Calculated properties

Formula  Case  Method  Remark  Result
clean (100)-oriented TiN surface  reaction [C8H17S]* + Ru(tmm)(CO)3 → [C8H17S]Ru(tmm)(CO)2* + CO (Ru(tmm)(CO)3 = tricarbonyl(trimethylenemethane)ruthenium) at a full inhibitor layer of 1-octanethiol (bound by OctSH → C8H17S* + ½ H2; 5.6 per nm²), less one molecule per cell,, simulation cell cross-section 1.78 nm²  r2SCAN+rVV10  not checked against measurements; from a constrained structure, not a true saddle; the reference layer relaxed to a lower form  transition-state energy (relative to the separated reactants) 2.83 eV
non-crystalline InGaZnO4 with 6.9 surface OH groups per square nanometer  reaction MoOCl4 → MoOCl3* + Cl*, simulation cell cross-section 1.16 nm²  rev-vdW-DF2//r2SCAN+rVV10  r2SCAN+rVV10 missed its lab check on barriers; a higher saddle may lie on the way; includes a rearrangement of the surface; one patch of a glass that a learned potential made; other bonds change too; the adsorbed molecule has a nearly broken bond; the slab has a lower form  activation barrier (from the adsorbed state) 0.29 eV
clean Cu(111) surface  reaction Al(iBu)3 → C12H26Al* + H* (by C-H scission; Al(iBu)3 = triisobutylaluminium) at a full inhibitor layer of aniline (bound by aniline → C6H6N* + ½ H2; 5.4 per nm²), 1.48 nm² slab cell, gas phase at 10 Pa  transition-state theory on rev-vdW-DF2//r2SCAN+rVV10  not checked against measurements; a surface atom is drawn up, over an unknown barrier; an unconfirmed saddle; with estimated vibrations  Arrhenius activation energy of the reaction from the adsorbed state (250 °C) 1.86 eV; log10 of the rate constant of the reaction from the adsorbed state in s⁻¹ (250 °C) -4.6; log10 of the reaction probability per collision (250 °C) -19.1
non-crystalline Al2O3 with 7.2 surface OH groups per square nanometer  reaction C4H7O2* + H2 → nPrCOOH + H* at a full inhibitor layer of butanoic acid (bound by nPrCOOH + OH* → C4H7O2* + H2O; 4.5 per nm²), simulation cell cross-section 1.11 nm²  ωB97M-V//r2SCAN+rVV10  r2SCAN+rVV10 missed its lab check on layers' densities and losses; a higher saddle may lie on the way; one patch of a glass that a learned potential made; the reference surface relaxed to a lower form; the slab has a lower form  activation barrier (from the adsorbed state) 2.08 eV; transition-state energy (relative to the separated reactants) 1.97 eV
amorphous SiO2 with 4.1 OH per nm²  reaction [C7H5O2]* + HfCl4 → Cl* + [C7H5O2]HfCl3 at a full inhibitor layer of benzoic acid (bound by PhCOOH + OH* → C7H5O2* + H2O; 3.4 per nm²), 1.45 nm² cell, gas at 10 Pa  transition-state theory on rev-vdW-DF2//r2SCAN+rVV10  not checked against measurements; an unconfirmed saddle; one patch of a glass that a learned potential made; the slab has a lower form; with estimated vibrations  Arrhenius activation energy of the reaction from the adsorbed state (250 °C) 1.24 eV; log10 of the rate constant of the reaction from the adsorbed state in s⁻¹ (250 °C) 1.2; log10 of the reverse rate constant in s⁻¹ (250 °C) 5.8; log10 of the reaction probability per collision (250 °C) -9.3
clean Ru(0001) surface  reaction [C12H28NSi]* + HfCl4 → Cl* + [C12H28NSi]HfCl3* at a full inhibitor layer of (dimethylamino)dimethyl(octyl)silane (bound by SiMe2(nOct)(NMe2) → SiC12H28N* + ½ H2; 1.9 per nm²), 1.57 nm² slab cell, gas phase at 10 Pa  transition-state theory on optB88-vdW//r2SCAN+rVV10  not checked against measurements; an unconfirmed saddle; with estimated vibrations  log10 of the rate constant of the reaction from the adsorbed state in s⁻¹ (250 °C) 1.3
hydroxylated (0001) surface of hexagonal La2O3 with 10.0 OH groups per nm²  tetrakis(dimethylamido)hafnium adsorbed on a full inhibitor layer of butanethiol (bound by BuSH + OH* → C4H9S* + H2O; 5.8 per nm²), 1.20 nm² slab cell, gas phase at 10 Pa  transition-state theory on HSE06-D3(BJ)//r2SCAN+rVV10  not checked against measurements; the slab has a lower form; the surface has many forms, and lower ones may exist; with estimated vibrations  log10 of the equilibrium fractional coverage by the intact molecule, ignoring reactions (250 °C) -10.2
amorphous HfO2 surface with 6.7 OH per nm², after Ru(cymene)(chd) adsorption via H transfer from O-H* to chd, giving O-Ru(cymene)(chd·H)*  reaction Ru(cymene)(chd·H)* + H2 → RuH(cymene)(chd·H)* + H* (with that H on an atom that held the fragment), 1.19 nm² slab cell, gas phase at 10 Pa  transition-state theory on rev-vdW-DF2//r2SCAN+rVV10  not checked against measurements; a lower path may exist; one patch of a glass that a learned potential made; with estimated vibrations  log10 of the rate constant of the reaction from the adsorbed state in s⁻¹ (250 °C) -1.6
amorphous Ta2O5 (4.7 OH per nm²) after chemisorption of molybdenocene dihydride (MoCp2H2) as O-MoH(C5H5)2* at O-H* sites with release of H2  H2 adsorbed, 1.27 nm² slab cell, gas phase at 10 Pa  transition-state theory on ωB97M-V//r2SCAN+rVV10  not checked against measurements; one patch of a glass that a learned potential made; the precursor's own reaction is doubtful; the slab has a lower form  log10 of the equilibrium fractional coverage by the intact molecule, ignoring reactions (250 °C) -7.6
clean W(110) surface  reaction Hf(NMe2)4 → C8H23HfN4* + H* (by C-H scission; Hf(NMe2)4 = tetrakis(dimethylamido)hafnium) at a full inhibitor layer of phenol (bound by phenol → C6H5O* + ½ H2; 2.7 per nm²), less one molecule per cell,, simulation cell cross-section 1.48 nm²  optB88-vdW//r2SCAN+rVV10  not checked against measurements  reaction energy (from the separated reactants to the adsorbed products) -1.33 eV
a-Si3N4 with 4.3 F/nm² and 4.3 NH/nm²  reaction Mo(PhEt)2 → Mo(PhEt)* + PhEt (Mo(PhEt)2 = bis(ethylbenzene)molybdenum), 1.16 nm² slab cell, gas phase at 10 Pa  transition-state theory on r2SCAN+rVV10  this method missed its lab check on sticking probabilities; a lower path may exist; an upper limit; crowded by its periodic images; from a constrained structure, not a true saddle; its edge-sharing tetrahedra may be unusually reactive; one patch of a glass that a learned potential made; the slab has a lower form; with estimated vibrations  Arrhenius activation energy of the reaction from the adsorbed state (250 °C) 2.01 eV; log10 of the prefactor of the reaction from the adsorbed state in s⁻¹ (250 °C) 11.1; log10 of the rate constant of the reaction from the adsorbed state in s⁻¹ (250 °C) -8.3
CoSi2(111) terminating in a Si-Co-Si sandwich layer, without adsorbates  reaction [C4H9S]* + MoCl5 → Cl* + [C4H9S]MoCl4 at a full inhibitor layer of butanethiol (bound by BuSH → C4H9S* + H*; 3.6 per nm²), simulation cell cross-section 1.10 nm²  rev-vdW-DF2//r2SCAN+rVV10  not checked against measurements; other bonds change too  reaction energy (from the separated reactants to the adsorbed products) -0.72 eV; reaction energy (from the separated reactants to the separated products) 0.21 eV
bare Mo(110)  reaction [C6H5N]H* + Al(iBu)3 → [C6H5N]Al(iBu)2* + isobutane (Al(iBu)3 = triisobutylaluminium) at a full inhibitor layer of aniline (bound by aniline → C6H6N* + ½ H2; 2.6 per nm²), 1.54 nm² cell  r2SCAN+rVV10  -  Bader charge of the reacting N atom at the transition state -1.27 e; Bader charge of the reacting H atom at the transition state 0.34 e; Bader charge of the reacting Al atom at the transition state 2.35 e; Bader charge of the reacting C atom at the transition state -0.57 e
bare TiSi2(001) in the C54 phase  H2O adsorbed on a full inhibitor layer of acetylacetone (enol) (bound by Hacac → C5H7O2* + H*; 2.6 per nm²), simulation cell cross-section 1.57 nm²  rev-vdW-DF2//r2SCAN+rVV10  r2SCAN+rVV10 missed its lab check on layers' densities and losses; includes a rearrangement of the surface; the slab has a lower form  molecular adsorption energy (negative if bound) -0.44 eV
bare NiAl(110)  reaction Hf(MeCp)2Me(OMe) → Hf(MeCp)2Me* + OMe* (Hf(MeCp)2Me(OMe) = methoxo(methyl)bis(methylcyclopentadienyl)hafnium), 0.92 nm² cell  r2SCAN+rVV10  this method missed its lab check on barriers; a lower path may exist; crowded by its periodic images  activation barrier (from the adsorbed state) 1.26 eV; transition-state energy (relative to the separated reactants) 0.09 eV
a-MoO3 with 4.1 OH/nm² (Mo native oxide model)  reaction [C2H3O2]* + MoCl5 → Cl* + [C2H3O2]MoCl4* at a full inhibitor layer of acetic acid (bound by AcOH + OH* → C2H3O2* + H2O; 4.1 per nm²), less one molecule per cell,, simulation cell cross-section 1.46 nm²  HSE06-D3(BJ)//r2SCAN+rVV10  not checked against measurements; a structure isn't fully relaxed; an unconfirmed saddle; one patch of a glass that a learned potential made; the reference layer relaxed to a lower form  transition-state energy (relative to the separated reactants) 0.20 eV
uncovered cubic TaN(100) in a distorted form  reaction HfCpCl3 → C5H4Cl3Hf* + H* (by C-H scission, on the surface's metal atoms; HfCpCl3 = trichloro(cyclopentadienyl)hafnium), simulation cell cross-section 1.54 nm²  r2SCAN+rVV10  this method missed its lab check on barriers; its electronic state is in doubt; the ideal slab's distortion is peculiar to this cell  activation barrier (from the adsorbed state) 1.18 eV
native cobalt oxide, modelled as wurtzite CoO(0001) with 5.7 bridging OH/nm²  reaction [C6H5N]H* + MoO2Cl2 → [C6H5N]MoOCl2(OH)* at a full inhibitor layer of aniline (bound by aniline + OH* → C6H6N* + H2O; 3.6 per nm²), simulation cell cross-section 1.40 nm²  rev-vdW-DF2//r2SCAN+rVV10  not checked against measurements; an unconfirmed saddle; its electronic state is in doubt; this method nearly closes the oxide's gap  transition-state energy (relative to the separated reactants) 0.53 eV; activation barrier (from the adsorbed state) 2.40 eV
2×1 reconstruction of Si(100) with one NH2 and one H coadsorbed on each dimer and NH2 at the same end of every dimer in a row  reaction Si-H* + HfCp(NMe2)3 → Si-Hf(C5H5)(NMe2)2* + HNMe2 (HfCp(NMe2)3 = (cyclopentadienyl)tris(dimethylamido)hafnium), 1.18 nm² slab cell, gas phase at 10 Pa  transition-state theory on ωB97M-V//r2SCAN+rVV10  r2SCAN+rVV10 missed its lab check on sticking probabilities; a lower path may exist; with estimated vibrations  log10 of the net rate per site in s⁻¹, ignoring competing reactions (150 °C) -7.3; log10 of the net rate per site in s⁻¹, ignoring competing reactions (250 °C) -6.9; log10 of the net rate per site in s⁻¹, ignoring competing reactions (350 °C) -6.6; log10 of the net rate per site in s⁻¹, ignoring competing reactions (450 °C) -6.3